Simulation summary

BaGeS$_3$ [#14], (001) face, BaS-terminated, with S beneath
functional: r2SCAN+rVV10
filled surface states above valence top: 0.39 eV
tensile surface stress averaged over directions: -0.1 N/m

WCaF$_5$ [#15], (10$\bar{2}$) face, F-terminated, with CaWF$_3$ beneath
functional: r2SCAN+U
filled surface states above valence top: 0.11 eV
empty surface states below conduction bottom: 0.66 eV
tensile surface stress averaged over directions: 0.5 N/m

Zn$_2$SrF$_6$ [#162], (10$\bar{1}$1) face, F-terminated, with F and Zn beneath
functional: DFT-r2SCAN
filled surface states above valence top: 0.31 eV
tensile surface stress averaged over directions: 0.7 N/m

Al$_7$GaO$_{12}$ [#148], (10$\bar{1}$1) face, terminated by 4 O, with GaAl$_3$ beneath
functional: DFT-r2SCAN
filled surface states above valence top: 0.67 eV
empty surface states below conduction bottom: 1.33 eV
tensile surface stress averaged over directions: 0.9 N/m

BaMgNiF6 [P-31c], (10-10) surface, ending in half a plane of Ba2F4 over MgNi
functional: r2SCAN+U
filled surface states above valence top: 0.16 eV
empty surface states below conduction bottom: 0.84 eV
tensile surface stress averaged over directions: 0.1 N/m

VUCsO$_6$ [#14], (021) face, terminated by O (out of CsUV$_2$O$_9$), with CsUV$_2$O$_8$ (out of CsUV$_2$O$_9$) and O beneath
functional: DFT-r2SCAN
filled surface states above valence top: 0.74 eV
tensile surface stress averaged over directions: 0.4 N/m

C9H9ClCuN5 [P-1], (111) surface, ending in H over CHCl
functional: r2SCAN+rVV10
filled surface states above valence top: 0.19 eV
tensile surface stress averaged over directions: 0.1 N/m

Sr2CoWO6 [P21/c], (10-1) surface, ending in O over O and O
functional: r2SCAN+U
filled surface states above valence top: 0.25 eV
tensile surface stress averaged over directions: 0.4 N/m

RbSmC$_2$O$_6$ [#15], (001) face, O-terminated, with O and O beneath
functional: DFT-r2SCAN
remark: 4f levels left out
filled surface states above valence top: 0.20 eV
tensile surface stress averaged over directions: 1.2 N/m

C$_{14}$H$_{18}$O$_{12}$S$_2$Zn [#2], (021) face, O-terminated, with 3 H beneath
functional: r2SCAN+rVV10
filled surface states above valence top: 0.23 eV
tensile surface stress averaged over directions: 0.6 N/m

ludwigite-type Ni$_2$FeO$_5$B, (201) face, terminated by a half layer of Ni, with 5 O beneath
functional: r2SCAN+U
filled surface states above valence top: 0.45 eV
tensile surface stress averaged over directions: 0.8 N/m

AgHfO(PO4) [C2/c], (100) surface, ending in O over O and AgHfOP
functional: DFT-r2SCAN
filled surface states above valence top: 0.23 eV
tensile surface stress averaged over directions: 2.0 N/m

InYBa$_2$Se$_5$ [#36], (010) face, Se-terminated, with InSe beneath
functional: r2SCAN+rVV10
filled surface states above valence top: 0.62 eV
tensile surface stress averaged over directions: 0.4 N/m

SrSe$_2$O$_5$ [#2], (100) face, O-terminated, with O and 2 Se beneath
functional: DFT-r2SCAN
filled surface states above valence top: 0.19 eV
tensile surface stress averaged over directions: 0.3 N/m

Na$_2$CrO$_4$·4H$_2$O [#14], (011) face, H-terminated, with H and Na$_2$O$_3$ beneath
functional: DFT-r2SCAN
filled surface states above valence top: 0.63 eV
empty surface states below conduction bottom: 0.14 eV
tensile surface stress averaged over directions: 0.3 N/m

Zn2InPN4 [Pmn21], (120) surface, ending in Zn over N, In (out of InN), N (out of InN) and ZnPN2
functional: DFT-r2SCAN
filled surface states above valence top: 0.12 eV
tensile surface stress averaged over directions: -0.2 N/m

AlYGeO$_5$ [#55], (100) face, terminated by a half layer of Al$_2$O$_2$, with 2 O beneath
functional: DFT-r2SCAN
filled surface states above valence top: 0.28 eV
empty surface states below conduction bottom: 0.52 eV
tensile surface stress averaged over directions: 2.4 N/m

MoNb$_{15}$O$_{40}$F [#5], (10$\bar{1}$) face, O-terminated, with Nb (out of NbO), O, O (out of NbO), Nb (out of NbO), O, O (out of NbO), O, Nb (out of NbO), O, O (out of NbO), O and Nb beneath
functional: DFT-r2SCAN
filled surface states above valence top: 0.78 eV
tensile surface stress averaged over directions: 2.1 N/m

Ba$_2$SeS [#166], (21$\bar{3}$4) face, Ba$_2$SeS-terminated, with Ba$_2$SeS beneath
functional: r2SCAN+rVV10
filled surface states above valence top: 0.22 eV
tensile surface stress averaged over directions: 0.4 N/m

W$_2$SrO$_6$ [#12], (111) face, terminated by 2 O, with W beneath
functional: r2SCAN+U
filled surface states above valence top: 0.24 eV
tensile surface stress averaged over directions: 1.2 N/m

BeCsAsO$_4$ [#33], (110) face, terminated by a half layer of O, with 2 Cs beneath
functional: DFT-r2SCAN
filled surface states above valence top: 0.78 eV
empty surface states below conduction bottom: 0.12 eV
tensile surface stress averaged over directions: 0.3 N/m

BiF3 [P-3c1], (10-11) surface, ending in F over half a plane of F, half a plane of F and Bi
functional: DFT-r2SCAN
filled surface states above valence top: 0.23 eV
empty surface states below conduction bottom: 0.20 eV
tensile surface stress averaged over directions: -0.2 N/m

La$_2$BaTe$_4$ [#63], (001) face, terminated by a half layer of BaTe, with Te beneath
functional: r2SCAN+rVV10
filled surface states above valence top: 0.34 eV
tensile surface stress averaged over directions: -0.1 N/m

FeNF$_2$ [#12], (40$\bar{1}$) face, F-terminated, with Fe beneath
functional: r2SCAN+U+rVV10
filled surface states above valence top: 0.11 eV
empty surface states below conduction bottom: 0.29 eV
tensile surface stress averaged over directions: 0.5 N/m